A Zn atom (bonded to 4 O at 1.92 to 2.39 Å) in amorphous InGaZnO4 (cooled at 3 K/ps) (defect-free, quenched sample 1) was studied in r2SCAN with semicore states (remark: such values missed their lab check; a learned potential made the glass), where its C_Q (e²qQ/h) of ⁶⁷Zn equals 38.6 MHz.